CsAuZnSe2 (space group Cmme)
functional: r²SCAN+D4
static dielectric constant: 9.3

IrRu2Sc3 (space group #164)
functional: r2SCAN meta-GGA
cell volume per atom: 16.3 Å3/atom

AlO4Pt (space group #109), fluorine dopant on an oxygen site (next to 2 Al and 1 Pt), substitution level 1/16
functional: HSE06 hybrid DFT
density of states within about 0.4 eV of the Fermi energy: 0.338 states/eV per atom

(010) CoGe2Zr2 surface (space group #12), 7.9 Å thick film
functional: DFT (PBEsol)
density of states within about 0.2 eV of the Fermi energy: 0.906 states/eV per atom

(101) AsTiV surface (space group #129), 9.5 Å thick film
functional: DFT-LDA
remark: doubtful: it includes the strain energy of another functional's geometry
γ_surf: 2.58 J/m2

HfNi2Si3Ti2 (space group #6), manganese dopant on a nickel site (5-fold site), substitution level 1/8
functional: HISS
density of states within about 0.4 eV of the Fermi energy: 0.413 states/eV per atom

PtSeS (space group P2/m)
functional: rev-vdW-DF2
cell volume per atom: 20.5 Å3/atom

(001) FNSr2 surface (space group #227), 7.9 Å thick film
functional: HSE06 hybrid DFT
conduction band minimum below the vacuum level: 1.32 eV

CdMgO6Zn4, (100) thin film, film thickness ca. 13 Å, Miller indices {001} in the underlying tetragonal lattice, Ni substitution at the outermost Zn positions
functional: r2SCAN meta-GGA
conduction band minimum below the vacuum level: 4.27 eV

(010) Hg2SeTe2Zn surface (space group #8), 8.8 Å thick film
functional: DFT (PBEsol)
computed Eg: 0.90 eV

Pd5Ti3 (space group #123), niobium dopant on a palladium site (next to 9 Pd and 5 Ti), substitution level 1/20
functional: DFT (PBEsol)
density of states within about 0.4 eV of the Fermi energy: 0.863 states/eV per atom

(110) AuSb2Sn surface (space group #122), 9.0 Å thick film
functional: TASK
conduction band minimum below the vacuum level: 4.39 eV